* Er3Ag4Sn4 (space group Immm, #71), (121) surface plane: r2SCAN meta-GGA (remark: on (121), N next to Er, H to Er and Sn) activation barrier Ea for NH3(ads) dissociation calculated with the r2SCAN functional 1.28 eV, dissociative chemisorption energy of NH3 with fragments on neighbouring sites at the r²SCAN level -0.33 eV, ETS(NH3 dissociation, r²SCAN) -0.066 eV